First-principles data

| Formula | Space group | Case | Method | Remark | Result |
|---|---|---|---|---|---|
| non-crystalline In–Ga–Zn oxide with [In]:[Ga]:[Zn] = 1:2:1 | - | O atom (bonded to 2 In and 1 Ga; 2.76 Å from the defect) at an O vacancy holding two H (charge 0; as two H on metals; the missing O was bonded to 3 In; nearest metals In at 2.1 Å, In at 2.1 Å, In at 2.1 Å, Ga at 3.2 Å and Zn at 3.7 Å) | r2SCAN meta-GGA | such values missed their lab check; a learned potential made the glass | C_Q(¹⁷O) 4.79 MHz; asymmetry ηQ of the quadrupole coupling tensor 0.32 |
| bare TiN(100) | - | O atom (bonded to C, and to Ti of the surface; O-C 1.23 Å, O-surface Ti 2.11 Å) of intact adsorbed Mo(CO)6, coverage 0.86 per nm² | r2SCAN ΔSCF on r2SCAN+rVV10 geometries | not checked against measurements | O 1s binding energy plus the adsorbate-free surface's work function, minus the 1s binding energy of O bonded to C in gaseous hexacarbonylmolybdenum -5.27 eV; initial-state part of the O 1s shift (relative to O bonded to C in gaseous hexacarbonylmolybdenum, after adding the adsorbate-free surface's work function) -2.63 eV; final-state (screening) part of the O 1s shift (relative to O bonded to C in gaseous hexacarbonylmolybdenum, after adding the adsorbate-free surface's work function) -2.64 eV |
| P at the Σ5 (001) twist grain boundary in fcc Cu | - | one solute atom per 0.64 nm² | r2SCAN meta-GGA | not checked against measurements | segregation energy to the free surface, referenced to a substitutional solute in bulk Cu, without solute migration to another surface site after cleavage (negative favours segregation) -0.97 eV |
| hexagonal La2O3 | P-3m1 | Ru migration by the interstitial mechanism, path: the lowest for long-range travel within one plane, charge +1 | DFT (PBEsol) | the supercell may bias an open shell's anisotropy; not checked against measurements | ΔP_min, lowest principal value of the transition-state elastic dipole tensor less the orientational average of the ground-state one (P > 0 for expansion) 5.3 eV; middle eigenvalue of ΔP = P_saddle − ⟨P_ground state⟩, with ⟨ ⟩ the average over orientations (positive for lattice expansion) 7.2 eV; ΔP_max, largest principal elastic dipole of the transition state after subtracting the orientation-averaged ground-state dipole (positive for dilatation of the crystal) 22.2 eV |
| regular O atom near the a-SiO2/a-InGaZnO4 interface (model 2) | - | 6.6 Å into the amorphous InGaZnO4 from interface 1, total charge +1, reaction: O-H → H on another O, sought towards the channel's middle | HISS + transition-state theory with a kT/h prefactor | one path at one site in one model; not checked against measurements | log10 of the zero-point-energy-corrected forward reaction frequency in Hz (s⁻¹) at 125 °C 10.8; log10 of the zero-point-energy-corrected forward reaction frequency in Hz (s⁻¹) at 400 °C 11.9; log10(k_reverse [s⁻¹]) at 125 °C, incl. ZPE -14.7; log10(k_reverse [s⁻¹]) at 400 °C, incl. ZPE -3.2 |
| breakdown of HCOOH* into HCO* and OH* on an Mo(110) surface carrying a preadsorbed Cl layer of 8.9 atoms per nm² | - | periodic surface cell of 1.12 square nanometres | rev-vdW-DF2 | the layer rearranges into a higher form than its reference, and a lower one may exist | stretched C-O bond length in the TS geometry (bond breaking) 1.95 Å; transition-state imaginary-mode wavenumber with immobile slab atoms, sign dropped 296 1/cm; total net Bader charge of the adsorbed species in the TS geometry -1.13 e; ZPE correction to Ea,fwd -0.06 eV |
| cyclo[CH(SiI2)CHCHCHCH] adsorbed on Si-terminated PtSi(011) (axes b < a < c) | - | - | rev-vdW-DF2 | - | shortest I–Si bond length between adsorbate and surface 3.06 Å; shortest Si–Pt bond length between adsorbate and surface 2.37 Å; shortest C–Si bond length between adsorbate and surface 1.97 Å; longest intra-adsorbate I-Si bond length 2.56 Å; Si–C bond distance in the adsorbate 1.89 Å; maximum C-C bond length within the adsorbate 1.56 Å |
| ion-pair production in the gas phase (e + V(OH)2 → V(OH)⁺ + OH⁻ + e) | - | - | r2SCAN-D4//ωB97X-D3(BJ) | not checked against measurements | thermochemical threshold Eth(0 K) 10.38 eV |